## Hf0.5Zr0.5O2 (polar orthorhombic Pca2₁) doped with Al on 6.25% of the cation sublattice and charge-balanced by vacancies on 1.56% of O sites, (111) thin film, -1% epitaxial strain, one Hf15Zr15Al2O63 SQS supercell, lowest unconstrained path found for ferroelectric switching of 32 f.u.
r2SCAN+rVV10 results
remark: not checked against measurements
switching barrier E_b: 21.9 meV per formula unit

## La–Y co-doped polar o-phase Hf0.5Zr0.5O2 (Pca2_1) with La on 3.12% and Y on 3.12% of cation sites, compensated by vacancies on 1.56% of O sites, unstressed, one Hf15Zr15LaYO63 SQS, uniform polarization inversion, SA-type oxygen displacement across the cation planes, Pbcm structure on the path
r2SCAN results
remark: not checked against measurements
switching barrier E_b: 152.0 meV per formula unit
energy difference between the reversed and initial states at fixed dopant positions: -2.8 meV per formula unit
switched charge density along c divided by two (P_s): 67.1 μC cm⁻²

## polar Pca2₁ phase of Hf0.25Zr0.75O2 with 3.12 cat.% Ce, at zero stress, one Zr24Hf7CeO64 SQS realization, spatially uniform switching, roles of polar and spacer layers exchanged
r2SCAN results
remark: not checked against measurements; another path to the same state is lower
switching barrier E_b: 70.8 meV per formula unit

## polar orthorhombic HfO2 (Pca2₁) with N on 3.12% of anion sites, charge-compensated by vacancies on 1.56% of O sites, stress: 0, cell: Hf32O61N2, polarization switching: homogeneous, path: via tetragonal
r2SCAN+rVV10 results
remark: not checked against measurements
switching barrier E_b: 70.9 meV per formula unit
energy difference between the reversed and initial states at fixed dopant positions: 14.9 meV per formula unit
switched charge density along c divided by two (P_s): 50.0 μC cm⁻²